First-principles data

Task: estimate the GGA-PBEsol result for Al$_{3}$C$_{4}$Mo [R$\bar{3}$m] (at the lattice parameters of Ti$_{3}$MoC$_{4}$).
Answer: stiffness matrix element C33 386.2 GPa, stiffness matrix element C44 76.04 GPa, Poisson's ratio from the Hill-averaged bulk and shear moduli 0.300, aggregate compressional wave velocity V$_{P}$ 8.364 km s⁻¹, transverse sound velocity v$_{t}$ of the polycrystalline aggregate 4.470 km s⁻¹ and θ$_{D}$^el 691.5 K

Task: estimate the r²SCAN result for LiZrPd2 [P63/mmc].
Answer: stiffness matrix element C33 224.8 GPa, stiffness matrix element C44 42.05 GPa, Poisson's ratio from the Hill-averaged bulk and shear moduli 0.342, aggregate compressional wave velocity V$_{P}$ 4.764 km s⁻¹, transverse sound velocity v$_{t}$ of the polycrystalline aggregate 2.334 km s⁻¹ and θ$_{D}$^el 305.9 K